Relaxed structures from a DFT study of interstitial Li at the threading edge (a-type) dislocation in AlN (P63mc)

They can include metastable forms and reference structures, such as a clean host or a free molecule. Learned potentials proposed many of the starting structures, and made any amorphous part.

The defect in the dipole's cell (Al340LiN340, charge +1), relaxed in r2SCAN:
681
Lattice="26.4386 0 -0.0002 1.6211 26.9622 -0.0001 0 0 9.9566" pbc="T T T"
Al 23.666 13.575 -0.001
Al 25.08 16.387 0.008
Al 1.538 16.672 0.002
Al 26.341 19.315 0.022
Al 2.881 19.504 0.005
Al 27.507 22.1 0.012
Al 25.618 24.663 0.004
Al 23.504 18.79 0.165
Al 24.514 22.081 0.169
N 8.979 9.052 1.819
N 20.809 19.008 1.841
N 18.931 0.163 1.904
N 22.203 0.156 1.906
N 15.614 0.334 1.9
N 25.532 0.299 1.901
N 2.407 0.454 1.899
N 12.29 0.546 1.898
N 5.717 0.613 1.899
N 9 0.664 1.899
N 20.576 2.81 1.897
N 23.818 2.837 1.899
N 17.336 2.876 1.898
N 0.666 2.962 1.898
N 14.039 3.048 1.898
N 3.981 3.127 1.899
N 7.337 3.317 1.901
N 10.685 3.28 1.9
N 19.014 5.501 1.893
N 22.192 5.475 1.893
N 25.385 5.531 1.895
N 15.814 5.61 1.897
N 2.18 5.669 1.899
N 12.537 5.824 1.904
N 5.479 5.886 1.907
N 8.989 6.241 1.931
N 20.659 8.175 1.884
N 23.723 8.186 1.886
N 17.614 8.259 1.883
N 26.776 8.291 1.886
N 14.624 8.434 1.879
N 3.334 8.485 1.881
N 11.746 8.714 1.856
N 6.202 8.772 1.855
N 19.203 10.931 1.876
N 22.186 10.877 1.879
N 25.17 10.951 1.881
N 1.675 11.143 1.882
N 16.262 11.106 1.876
N 13.362 11.347 1.87
N 4.58 11.388 1.873
N 7.482 11.62 1.856
N 10.475 11.603 1.856
N 20.703 13.588 1.87
N 23.658 13.603 1.876
N 17.786 13.775 1.873
N 26.573 13.807 1.884
N 3.047 14.038 1.881
N 14.884 14.013 1.874
N 5.98 14.238 1.872
N 11.964 14.223 1.869
N 8.975 14.301 1.867
N 22.17 16.218 1.857
N 19.289 16.416 1.866
N 25.05 16.461 1.888
N 1.518 16.698 1.888
N 16.401 16.685 1.874
N 4.466 16.882 1.881
N 13.466 16.876 1.873
N 7.464 16.978 1.876
N 10.478 16.976 1.874
N 23.458 19.091 1.922
N 17.995 19.34 1.866
N 26.34 19.343 1.896
N 2.877 19.517 1.89
N 15.043 19.527 1.874
N 5.911 19.633 1.885
N 12.026 19.638 1.878
N 8.972 19.674 1.881
N 20.183 21.84 1.897
N 24.346 21.938 1.933
N 16.904 22.1 1.888
N 27.484 22.077 1.905
N 4.23 22.231 1.895
N 7.399 22.318 1.89
N 10.559 22.328 1.888
N 13.72 22.254 1.887
N 22.193 24.391 1.919
N 18.802 24.576 1.902
N 25.597 24.608 1.91
N 2.469 24.756 1.902
N 15.475 24.802 1.895
N 5.743 24.902 1.897
N 12.215 24.943 1.894
N 8.984 24.975 1.895
Al 18.945 1.984 2.476
Al 22.197 1.973 2.478
Al 15.655 2.14 2.475
Al 25.49 2.093 2.479
Al 2.357 2.247 2.479
Al 5.688 2.417 2.477
Al 12.327 2.352 2.476
Al 9.005 2.478 2.476
Al 20.595 4.612 2.478
Al 23.798 4.638 2.479
Al 17.391 4.679 2.478
Al 0.594 4.753 2.481
Al 14.137 4.843 2.48
Al 3.871 4.913 2.482
Al 7.242 5.112 2.496
Al 10.798 5.068 2.503
Al 19.107 7.298 2.481
Al 22.192 7.271 2.481
Al 25.283 7.326 2.483
Al 16.051 7.405 2.482
Al 1.912 7.457 2.485
Al 4.903 7.646 2.486
Al 13.057 7.593 2.483
Al 7.709 7.946 2.494
Al 10.219 7.903 2.487
Al 20.678 9.963 2.481
Al 23.699 9.974 2.483
Al 17.679 10.052 2.479
Al 26.7 10.082 2.484
Al 14.73 10.233 2.476
Al 3.213 10.278 2.481
Al 6.11 10.539 2.475
Al 11.831 10.493 2.472
Al 8.974 10.75 2.471
Al 19.196 12.709 2.478
Al 22.183 12.65 2.481
Al 25.169 12.73 2.485
Al 1.663 12.934 2.482
Al 16.264 12.9 2.474
Al 13.359 13.136 2.473
Al 4.575 13.169 2.479
Al 7.493 13.367 2.478
Al 10.452 13.353 2.476
Al 20.679 15.344 2.48
Al 23.667 15.361 2.488
Al 17.767 15.558 2.473
Al 26.578 15.593 2.487
Al 3.05 15.825 2.484
Al 14.873 15.805 2.473
Al 5.991 16.008 2.481
Al 11.945 15.996 2.475
Al 8.971 16.068 2.477
Al 22.162 17.939 2.488
Al 19.307 18.186 2.466
Al 24.979 18.252 2.509
Al 1.449 18.487 2.49
Al 16.455 18.48 2.471
Al 4.43 18.663 2.483
Al 13.501 18.66 2.473
Al 7.454 18.757 2.478
Al 10.489 18.755 2.475
Al 21.491 20.592 2.517
Al 18.407 21.095 2.456
Al 25.937 21.102 2.484
Al 2.692 21.295 2.478
Al 15.252 21.305 2.464
Al 5.842 21.415 2.477
Al 12.114 21.422 2.47
Al 8.981 21.458 2.474
Al 20.431 23.651 2.472
Al 23.964 23.657 2.491
Al 17.07 23.888 2.468
Al 27.303 23.867 2.476
Al 4.146 24.017 2.478
Al 13.806 24.044 2.47
Al 7.381 24.108 2.475
Al 10.59 24.118 2.473
Al 22.186 26.246 2.477
Al 18.855 26.39 2.473
Al 25.525 26.398 2.479
Al 2.409 26.548 2.478
Al 15.527 26.601 2.472
Al 5.715 26.697 2.476
Al 12.241 26.744 2.473
Al 8.988 26.775 2.474
N 7.679 7.847 4.343
N 10.253 7.818 4.342
N 8.972 10.72 4.328
N 22.161 17.889 4.341
N 19.318 18.171 4.341
N 18.945 1.999 4.389
N 22.199 1.988 4.39
N 25.489 2.117 4.387
N 15.653 2.164 4.387
N 2.356 2.273 4.388
N 5.689 2.442 4.391
N 12.322 2.378 4.39
N 9.004 2.5 4.391
N 20.598 4.622 4.382
N 17.395 4.691 4.383
N 23.798 4.651 4.383
N 0.589 4.77 4.383
N 3.864 4.934 4.387
N 14.141 4.862 4.386
N 7.249 5.139 4.394
N 10.775 5.104 4.393
N 19.113 7.295 4.373
N 22.193 7.272 4.374
N 25.278 7.326 4.374
N 1.896 7.449 4.371
N 16.065 7.395 4.37
N 4.868 7.62 4.364
N 13.087 7.568 4.363
N 17.674 10.037 4.367
N 20.677 9.956 4.368
N 23.701 9.967 4.37
N 26.705 10.07 4.37
N 14.724 10.213 4.365
N 3.217 10.259 4.368
N 6.112 10.51 4.354
N 11.826 10.465 4.354
N 22.184 12.64 4.366
N 19.185 12.693 4.362
N 25.181 12.715 4.369
N 1.677 12.915 4.37
N 16.249 12.879 4.363
N 4.587 13.149 4.365
N 13.344 13.114 4.361
N 7.498 13.347 4.352
N 10.442 13.333 4.351
N 20.672 15.326 4.357
N 23.678 15.34 4.366
N 17.756 15.54 4.358
N 26.592 15.572 4.373
N 3.059 15.809 4.373
N 14.862 15.785 4.363
N 5.997 15.994 4.365
N 11.936 15.98 4.36
N 8.969 16.056 4.36
N 25 18.208 4.382
N 1.445 18.475 4.383
N 16.46 18.463 4.363
N 13.501 18.649 4.366
N 4.427 18.656 4.376
N 10.489 18.75 4.367
N 7.453 18.752 4.371
N 21.537 20.662 4.377
N 18.421 21.104 4.37
N 25.952 21.096 4.403
N 2.684 21.299 4.387
N 15.26 21.308 4.373
N 5.837 21.421 4.381
N 12.118 21.425 4.375
N 8.98 21.464 4.377
N 20.428 23.669 4.398
N 23.956 23.693 4.413
N 17.074 23.906 4.384
N 27.295 23.884 4.397
N 4.141 24.035 4.389
N 7.379 24.123 4.384
N 10.59 24.132 4.382
N 13.809 24.059 4.382
N 22.186 26.257 4.401
N 18.853 26.417 4.389
N 25.523 26.423 4.392
N 2.407 26.574 4.39
N 15.525 26.627 4.386
N 5.715 26.721 4.389
N 8.988 26.796 4.387
N 12.24 26.764 4.386
Al 12.545 5.833 4.94
Al 5.464 5.895 4.939
Al 8.98 6.299 4.861
Al 8.976 8.993 4.941
Al 20.841 19 4.936
Al 20.146 21.856 4.918
Al 16.893 22.112 4.947
Al 18.923 0.195 4.964
Al 22.204 0.189 4.968
Al 25.538 0.335 4.97
Al 15.605 0.368 4.962
Al 2.412 0.488 4.967
Al 5.72 0.638 4.964
Al 12.284 0.574 4.961
Al 8.999 0.686 4.961
Al 20.576 2.832 4.965
Al 17.333 2.901 4.962
Al 23.821 2.864 4.965
Al 0.668 2.991 4.965
Al 14.036 3.077 4.959
Al 3.981 3.155 4.962
Al 7.337 3.343 4.955
Al 10.683 3.31 4.954
Al 19.018 5.511 4.963
Al 22.193 5.487 4.964
Al 25.382 5.545 4.963
Al 15.821 5.62 4.957
Al 2.17 5.682 4.958
Al 20.659 8.172 4.967
Al 23.723 8.183 4.968
Al 17.615 8.251 4.966
Al 26.774 8.284 4.968
Al 14.628 8.418 4.964
Al 3.329 8.469 4.967
Al 6.207 8.733 4.957
Al 11.742 8.68 4.955
Al 19.194 10.915 4.968
Al 22.186 10.864 4.971
Al 25.178 10.935 4.972
Al 1.687 11.12 4.97
Al 16.249 11.085 4.965
Al 13.347 11.321 4.961
Al 4.594 11.362 4.966
Al 7.492 11.59 4.961
Al 10.461 11.572 4.96
Al 20.693 13.565 4.972
Al 23.666 13.577 4.977
Al 17.768 13.75 4.964
Al 26.592 13.776 4.973
Al 3.067 14.013 4.971
Al 14.864 13.986 4.962
Al 5.995 14.215 4.967
Al 11.947 14.199 4.963
Al 8.974 14.283 4.963
Al 22.167 16.178 4.987
Al 19.277 16.393 4.96
Al 25.067 16.405 4.984
Al 1.534 16.673 4.979
Al 16.386 16.659 4.961
Al 4.479 16.864 4.973
Al 13.453 16.856 4.964
Al 7.469 16.965 4.968
Al 10.473 16.962 4.965
Al 18.007 19.319 4.958
Al 26.34 19.314 5.002
Al 2.88 19.505 4.98
Al 15.045 19.513 4.964
Al 5.914 19.627 4.972
Al 12.026 19.631 4.966
Al 8.973 19.67 4.968
Al 27.511 22.102 4.976
Al 4.237 22.243 4.973
Al 7.402 22.328 4.968
Al 10.559 22.336 4.965
Al 13.717 22.263 4.961
Al 22.174 24.431 4.976
Al 18.786 24.617 4.963
Al 25.614 24.654 4.984
Al 2.478 24.79 4.973
Al 15.467 24.829 4.962
Al 5.748 24.926 4.969
Al 8.986 24.994 4.965
Al 12.212 24.962 4.963
Al 23.462 18.91 5.05
Al 24.464 22.033 5.063
N 11.746 8.714 6.834
N 6.202 8.772 6.833
N 8.979 9.052 6.797
N 13.362 11.347 6.849
N 7.482 11.62 6.834
N 10.475 11.603 6.834
N 20.704 13.589 6.848
N 11.964 14.223 6.847
N 8.975 14.301 6.846
N 22.171 16.228 6.847
N 19.279 16.4 6.841
N 20.776 18.961 6.8
N 23.508 19.039 6.846
N 19.994 21.896 6.83
N 18.93 0.162 6.883
N 22.202 0.152 6.884
N 15.609 0.34 6.877
N 25.533 0.3 6.879
N 2.409 0.457 6.877
N 5.717 0.614 6.877
N 12.287 0.55 6.876
N 8.999 0.666 6.878
N 20.576 2.809 6.875
N 23.817 2.836 6.877
N 17.336 2.876 6.876
N 0.667 2.963 6.876
N 3.981 3.128 6.877
N 14.038 3.051 6.877
N 7.337 3.318 6.879
N 10.684 3.282 6.878
N 19.014 5.501 6.871
N 22.192 5.475 6.871
N 25.385 5.53 6.873
N 15.814 5.61 6.875
N 2.18 5.669 6.877
N 12.536 5.824 6.882
N 5.48 5.887 6.885
N 8.989 6.241 6.91
N 20.659 8.175 6.863
N 23.723 8.185 6.864
N 17.614 8.259 6.861
N 26.776 8.29 6.864
N 14.624 8.434 6.857
N 3.335 8.484 6.859
N 19.203 10.93 6.855
N 22.186 10.877 6.857
N 25.17 10.95 6.859
N 1.677 11.14 6.859
N 16.261 11.104 6.854
N 4.581 11.387 6.851
N 23.658 13.602 6.854
N 17.784 13.769 6.851
N 26.578 13.799 6.86
N 3.048 14.037 6.859
N 14.883 14.012 6.852
N 5.98 14.237 6.85
N 25.064 16.435 6.864
N 1.522 16.697 6.867
N 16.399 16.684 6.853
N 4.469 16.882 6.859
N 13.464 16.876 6.851
N 7.464 16.978 6.854
N 10.477 16.976 6.852
N 17.981 19.345 6.851
N 26.362 19.345 6.88
N 2.886 19.52 6.867
N 15.033 19.53 6.852
N 5.915 19.633 6.862
N 12.022 19.639 6.856
N 8.972 19.675 6.859
N 24.415 21.945 6.862
N 16.842 22.121 6.853
N 27.53 22.097 6.874
N 4.242 22.235 6.872
N 7.401 22.319 6.868
N 10.554 22.329 6.865
N 13.702 22.259 6.863
N 22.184 24.375 6.901
N 18.782 24.597 6.88
N 25.606 24.611 6.89
N 2.476 24.764 6.88
N 15.464 24.812 6.872
N 5.745 24.904 6.875
N 12.211 24.946 6.872
N 8.984 24.977 6.873
Al 11.831 10.493 7.45
Al 8.974 10.75 7.449
Al 19.274 18.154 7.449
Al 16.439 18.478 7.45
Al 18.287 21.122 7.44
Al 26.03 21.126 7.428
Al 15.22 21.31 7.445
Al 12.105 21.423 7.45
Al 20.392 23.668 7.449
Al 17.052 23.902 7.445
Al 13.799 24.048 7.448
Al 18.945 1.984 7.454
Al 22.196 1.971 7.456
Al 15.653 2.144 7.454
Al 25.49 2.094 7.457
Al 2.358 2.248 7.457
Al 5.688 2.417 7.455
Al 12.325 2.355 7.454
Al 9.004 2.48 7.454
Al 20.596 4.612 7.457
Al 23.798 4.638 7.458
Al 17.391 4.679 7.456
Al 0.594 4.753 7.459
Al 14.136 4.844 7.458
Al 3.871 4.914 7.46
Al 7.242 5.113 7.475
Al 10.797 5.069 7.481
Al 19.107 7.297 7.459
Al 22.192 7.271 7.46
Al 25.283 7.326 7.461
Al 16.051 7.405 7.46
Al 1.912 7.456 7.464
Al 4.903 7.646 7.464
Al 13.057 7.593 7.462
Al 7.709 7.946 7.472
Al 10.219 7.903 7.465
Al 20.678 9.963 7.459
Al 23.699 9.973 7.461
Al 17.679 10.051 7.457
Al 26.7 10.082 7.462
Al 14.729 10.232 7.455
Al 3.214 10.277 7.459
Al 6.11 10.539 7.454
Al 22.183 12.65 7.459
Al 19.196 12.708 7.456
Al 25.169 12.728 7.462
Al 1.666 12.929 7.46
Al 16.262 12.896 7.453
Al 13.359 13.136 7.451
Al 4.576 13.168 7.457
Al 7.493 13.367 7.456
Al 10.451 13.353 7.454
Al 20.68 15.346 7.456
Al 23.668 15.359 7.465
Al 17.76 15.548 7.452
Al 26.588 15.579 7.464
Al 3.055 15.824 7.462
Al 14.871 15.804 7.451
Al 5.993 16.007 7.459
Al 11.944 15.995 7.454
Al 8.971 16.068 7.456
Al 22.18 17.963 7.455
Al 25.011 18.213 7.455
Al 1.466 18.484 7.47
Al 4.436 18.663 7.461
Al 13.494 18.659 7.452
Al 7.456 18.756 7.456
Al 10.488 18.755 7.454
Al 21.014 20.584 7.511
Al 2.715 21.298 7.457
Al 5.848 21.416 7.455
Al 8.98 21.458 7.453
Al 23.985 23.659 7.451
Al 27.317 23.879 7.454
Al 4.151 24.021 7.455
Al 7.382 24.109 7.454
Al 10.588 24.119 7.451
Al 22.184 26.241 7.454
Al 18.847 26.402 7.452
Al 25.527 26.401 7.455
Al 2.412 26.553 7.457
Al 15.522 26.608 7.451
Al 5.716 26.698 7.454
Al 12.239 26.746 7.451
Al 8.988 26.776 7.453
Li 23.505 20.644 7.823
N 1.896 7.449 9.35
N 16.065 7.395 9.348
N 4.869 7.62 9.342
N 13.088 7.568 9.341
N 7.68 7.847 9.321
N 10.253 7.818 9.32
N 17.674 10.038 9.345
N 20.677 9.956 9.347
N 23.701 9.967 9.349
N 26.705 10.07 9.349
N 14.725 10.213 9.343
N 3.217 10.259 9.346
N 6.112 10.51 9.332
N 11.827 10.465 9.332
N 8.972 10.72 9.306
N 22.184 12.641 9.344
N 19.185 12.694 9.34
N 25.182 12.714 9.347
N 1.679 12.912 9.349
N 16.25 12.88 9.342
N 4.588 13.149 9.343
N 13.345 13.114 9.339
N 7.499 13.347 9.33
N 10.442 13.333 9.329
N 20.67 15.327 9.332
N 23.682 15.339 9.344
N 17.759 15.543 9.338
N 14.863 15.786 9.341
N 5.998 15.995 9.343
N 11.937 15.98 9.339
N 8.97 16.056 9.339
N 22.175 17.901 9.317
N 19.333 18.177 9.322
N 25.015 18.193 9.346
N 16.464 18.463 9.34
N 13.503 18.649 9.344
N 10.489 18.75 9.346
N 7.453 18.752 9.349
N 21.49 20.679 9.262
N 18.945 1.999 9.367
N 22.199 1.989 9.367
N 25.489 2.118 9.365
N 15.652 2.164 9.366
N 2.356 2.273 9.366
N 5.689 2.441 9.37
N 12.322 2.378 9.369
N 9.004 2.5 9.369
N 20.598 4.622 9.36
N 17.395 4.691 9.361
N 23.798 4.652 9.361
N 0.589 4.771 9.361
N 3.864 4.934 9.366
N 14.141 4.862 9.365
N 7.249 5.139 9.373
N 10.775 5.104 9.371
N 19.113 7.295 9.351
N 22.193 7.272 9.352
N 25.278 7.327 9.352
N 26.601 15.563 9.351
N 3.062 15.809 9.351
N 1.447 18.475 9.362
N 4.428 18.656 9.354
N 18.422 21.111 9.358
N 25.929 21.099 9.361
N 2.679 21.299 9.368
N 15.262 21.309 9.357
N 5.836 21.421 9.361
N 12.118 21.426 9.355
N 8.98 21.464 9.356
N 20.425 23.67 9.374
N 23.962 23.684 9.377
N 17.073 23.905 9.363
N 27.295 23.881 9.376
N 4.14 24.035 9.368
N 7.379 24.123 9.363
N 10.59 24.132 9.36
N 13.808 24.059 9.36
N 22.188 26.258 9.376
N 18.852 26.418 9.37
N 25.523 26.427 9.368
N 2.406 26.573 9.369
N 15.525 26.627 9.366
N 5.715 26.721 9.367
N 8.988 26.796 9.365
N 12.24 26.764 9.365
Al 8.98 6.299 9.84
Al 18.923 0.196 9.942
Al 22.204 0.192 9.946
Al 25.539 0.338 9.949
Al 15.605 0.369 9.942
Al 2.412 0.488 9.946
Al 5.72 0.638 9.942
Al 12.284 0.574 9.94
Al 8.999 0.686 9.94
Al 20.576 2.833 9.943
Al 17.333 2.901 9.941
Al 23.821 2.865 9.943
Al 0.668 2.992 9.943
Al 14.035 3.077 9.938
Al 3.981 3.155 9.94
Al 7.337 3.342 9.933
Al 10.683 3.31 9.932
Al 19.018 5.512 9.941
Al 22.193 5.487 9.942
Al 25.382 5.545 9.941
Al 15.821 5.62 9.936
Al 2.171 5.682 9.937
Al 12.545 5.833 9.919
Al 5.464 5.895 9.918
Al 20.659 8.172 9.945
Al 23.723 8.183 9.946
Al 17.615 8.251 9.944
Al 26.774 8.284 9.946
Al 14.628 8.418 9.943
Al 3.329 8.469 9.945
Al 6.207 8.733 9.935
Al 11.742 8.68 9.933
Al 8.976 8.993 9.919
Al 19.194 10.915 9.947
Al 22.186 10.864 9.949
Al 1.688 11.119 9.948
Al 16.249 11.085 9.943
Al 13.347 11.321 9.94
Al 4.595 11.362 9.944
Al 7.492 11.59 9.94
Al 10.461 11.572 9.938
Al 20.692 13.566 9.95
Al 17.769 13.752 9.943
Al 3.068 14.012 9.949
Al 14.864 13.986 9.941
Al 5.995 14.215 9.945
Al 11.948 14.199 9.941
Al 8.974 14.283 9.941
Al 19.279 16.396 9.945
Al 16.386 16.659 9.941
Al 13.454 16.855 9.943
Al 7.469 16.966 9.946
Al 10.474 16.962 9.944
Al 20.858 19.006 9.939
Al 18.012 19.317 9.941
Al 15.048 19.512 9.945
Al 12.027 19.631 9.945
Al 8.974 19.67 9.947
Al 20.158 21.873 9.947
Al 16.896 22.114 9.946
Al 7.402 22.328 9.948
Al 10.56 22.336 9.944
Al 13.718 22.263 9.944
Al 18.785 24.618 9.943
Al 15.467 24.829 9.942
Al 5.748 24.925 9.948
Al 8.986 24.993 9.944
Al 12.212 24.961 9.942
Al 25.178 10.934 9.951
Al 26.595 13.771 9.954
Al 22.165 16.174 9.955
Al 4.481 16.864 9.952
Al 5.915 19.627 9.952
Al 4.235 22.244 9.954
Al 22.178 24.433 9.95
Al 2.478 24.789 9.954
